Computed values

Compound	Theory	Remark	Reaction energy (each species adsorbed separately) [eV]
the reaction CH3CHCHC(CH3)O* → CH3CCHC(CH3)O* + H* on Mo(110)	RPBE//rev-vdW-DF2	not checked against measurements	-0.73